Simulation summary

AgSeS (space group P2/m) / r2SCAN meta-GGA / spectral width of the hyperbolic regime: 0.00 eV / mean imaginary part of the interband dielectric function from 800 to 2500 nm: 6.1
Ni$_{12}$La$_2$Si$_7$ (space group No. 174) / r2SCAN meta-GGA / spectral width of the hyperbolic regime: 0.00 eV / mean imaginary part of the interband dielectric function from 800 to 2500 nm: 47